antifluorite Na2S (Fm-3m) (+2% biaxial strain in the (001) plane, other dimensions held) was studied in DFT-LDA, where its energy relative to the unstrained cell equals 4.344 meV/atom and its mean in-plane stress, positive in tension equals 1.522 GPa. Within rev-vdW-DF2, GaAlO3 (R3m) (+1.5% biaxial strain in the (0001) plane) is found to have an energy relative to the unstrained cell of 0.986 meV/atom. Within PBE+D3(BJ), Cd2STe (P-4m2) (-0.75% biaxial strain in the (001) plane) is found to have an energy relative to the unstrained cell of 0.515 meV/atom and a mean in-plane stress, positive in tension of -0.302 GPa. cubic perovskite KTaO3 (-3.6% biaxial strain in the (001) plane, other dimensions held) was studied in r2SCAN meta-GGA, where its energy relative to the unstrained cell equals 65.30 meV/atom and its mean in-plane stress, positive in tension equals -24.67 GPa. Within r2SCAN meta-GGA, GaBAs2 (P-4m2) (+2.4% biaxial strain in the (001) plane) is found to have an energy relative to the unstrained cell of 11.63 meV/atom and a mean in-plane stress, positive in tension of 4.167 GPa. Within r2SCAN meta-GGA, SrGaSnH (P3m1) (+4.5% uniaxial strain along [0001]) is found to have an energy relative to the unstrained cell of 6.950 meV/atom and a uniaxial stress, positive in tension of 2.304 GPa. Within WC, half-Heusler ScNiSb (F-43m) (+2.4% uniaxial strain along [001], other dimensions held) is found to have an energy relative to the unstrained cell of 6.141 meV/atom and a uniaxial stress, positive in tension of 4.756 GPa. Within PW91, zinc-blende ZnS (F-43m) (-0.8% uniaxial strain along [111]) is found to have an energy relative to the unstrained cell of 0.491 meV/atom and a uniaxial stress, positive in tension of -0.933 GPa. Within PET-MAD-S 1.6 (machine-learned potential), Li2CN2 (I4/mmm) (+1.5% biaxial strain in the (001) plane) is found to have an energy relative to the unstrained cell of 1.066 meV/atom and a mean in-plane stress, positive in tension of 0.964 GPa. Within DFT (PBEsol), ordered Sn0.25Si0.75 (P-4m2) (+1.5% biaxial strain in the (001) plane, other dimensions held) is found to have an energy relative to the unstrained cell of 5.407 meV/atom and a mean in-plane stress, positive in tension of 2.510 GPa. ZB InP (-0.5% uniaxial strain along [111]) was studied in PET-MAD-S 1.6 (machine-learned potential), where its energy relative to the unstrained cell equals 0.179 meV/atom and its uniaxial stress, positive in tension equals -0.479 GPa. Within DFT-LDA, zinc-blende AlAs (-3% uniaxial strain along [110]) is found to have an energy relative to the unstrained cell of 7.289 meV/atom and a uniaxial stress, positive in tension of -3.511 GPa. β-Li3N (P63/mmc) (-3% uniaxial strain along [1-100]) was studied in PBE+D4, where its energy relative to the unstrained cell equals 3.262 meV/atom and its uniaxial stress, positive in tension equals -4.274 GPa. PtS (P42/mmc) (-3% biaxial strain in the (001) plane, other dimensions held) was studied in PET-OMat-S (machine-learned potential), where its energy relative to the unstrained cell equals 26.02 meV/atom and its mean in-plane stress, positive in tension equals -8.006 GPa. ZnTe (F-43m) (+1% biaxial strain in the (111) plane, other dimensions held) was studied in DFT (PBEsol), where its energy relative to the unstrained cell equals 1.098 meV/atom. ordered In0.5Al0.5N (R-3m) (+2% biaxial strain in the (0001) plane) was studied in PET-OMat-S (machine-learned potential), where its energy relative to the unstrained cell equals 12.02 meV/atom and its mean in-plane stress, positive in tension equals 8.628 GPa. Hf2Ge (I4/mcm) (-1.2% biaxial strain in the (001) plane) was studied in DFT (PBEsol), where its energy relative to the unstrained cell equals 5.310 meV/atom and its mean in-plane stress, positive in tension equals -3.801 GPa. Within MEAM (force field), fcc Al (+2% uniaxial strain along [001]) is found to have an energy relative to the unstrained cell of 1.409 meV/atom and a uniaxial stress, positive in tension of 1.358 GPa. alpha-GeTe (R3m) (+2% biaxial strain in the (11-20) plane) was studied in RPBE, where its energy relative to the unstrained cell equals 3.661 meV/atom and its mean in-plane stress, positive in tension equals 0.961 GPa. gahnite (ZnAl2O4) (+0.8% uniaxial strain along [001]) was studied in PET-OMat-S (machine-learned potential), where its energy relative to the unstrained cell equals 0.361 meV/atom and its uniaxial stress, positive in tension equals 1.496 GPa. zinc-blende BP (-0.75% uniaxial strain along [111]) was studied in PBE+D3(BJ), where its energy relative to the unstrained cell equals 0.895 meV/atom and its uniaxial stress, positive in tension equals -3.215 GPa. Within DFT-LDA, rock-salt PbSe (Fm-3m) (-2.4% biaxial strain in the (001) plane, other dimensions held) is found to have an energy relative to the unstrained cell of 16.79 meV/atom and a mean in-plane stress, positive in tension of -4.521 GPa. Within r2SCAN meta-GGA, B1 ScN (-3.6% biaxial strain in the (001) plane, other dimensions held) is found to have an energy relative to the unstrained cell of 55.36 meV/atom and a mean in-plane stress, positive in tension of -23.97 GPa. tetragonal BaO2 (I4/mmm) (+1.2% biaxial strain in the (001) plane) was studied in SevenNet-0 (machine-learned potential), where its energy relative to the unstrained cell equals 2.366 meV/atom and its mean in-plane stress, positive in tension equals 1.762 GPa. Within PBE+D3(BJ), Na2HgO2 (I4/mmm) (-4.5% biaxial strain in the (001) plane, other dimensions held) is found to have an energy relative to the unstrained cell of 24.23 meV/atom and a mean in-plane stress, positive in tension of -6.087 GPa. Within GFN1-xTB (tight binding), alpha-Ti (P63/mmc) (+3% biaxial strain in the (0001) plane, other dimensions held) is found to have an energy relative to the unstrained cell of 40.18 meV/atom and a mean in-plane stress, positive in tension of 9.275 GPa. Within DFT (PBE), wurtzite InN (P63mc) (-3% biaxial strain in the (0001) plane) is found to have an energy relative to the unstrained cell of 23.71 meV/atom and a mean in-plane stress, positive in tension of -7.929 GPa. Mg2GeO4 (Fd-3m) (+2.25% biaxial strain in the (001) plane) was studied in PET-MAD-S 1.6 (machine-learned potential), where its energy relative to the unstrained cell equals 9.253 meV/atom and its mean in-plane stress, positive in tension equals 6.333 GPa. Within PET-OMat-S (machine-learned potential), AlB2-type MgB2 (P6/mmm) (-1.6% biaxial strain in the (11-20) plane) is found to have an energy relative to the unstrained cell of 6.740 meV/atom and a mean in-plane stress, positive in tension of -6.863 GPa. Within GFN1-xTB (tight binding), ordered In0.5Ga0.5N (P-4m2) (+1.2% uniaxial strain along [001]) is found to have an energy relative to the unstrained cell of 0.451 meV/atom and a uniaxial stress, positive in tension of 0.822 GPa. zinc-blende ZnSe (F-43m) (-2.4% biaxial strain in the (001) plane) was studied in SevenNet-0 (machine-learned potential), where its energy relative to the unstrained cell equals 5.304 meV/atom and its mean in-plane stress, positive in tension equals -1.522 GPa. rock-salt LiCl (+2.4% biaxial strain in the (001) plane) was studied in PET-OMat-S (machine-learned potential), where its energy relative to the unstrained cell equals 2.958 meV/atom and its mean in-plane stress, positive in tension equals 1.087 GPa.